DFT results

formula; symmetry; system; method; remark; surface energy [J/m2]
PdNiSi2; Pmm2; (110) surface, 9.1 Å film; LDA; doubtful: it includes the strain energy of another functional's geometry; 1.1